| Formula | System | Theory | Remark | IR intensity per cell from the dynamic dipole normal to the surface [km/mol] |
|---|---|---|---|---|
| α-cristobalite SiO2(101) with 4.9 single silanols per nm² | band of the O-H stretch of OH bonded to two Hf (one mode per cell) at the reacting site after the step Hf-O-H* + Hf(NMe2)4 → Hf-O-Hf(NMe2)3* + HNMe2 (earlier: HfCl4 binds at O-H and loses Cl as HCl, then H2O replaces the grafted group's Cl with OH, releasing HCl (three times)), 1.6 nm² cell | r²SCAN+rVV10 | not checked against measurements; the product may have lower forms | 1.3 |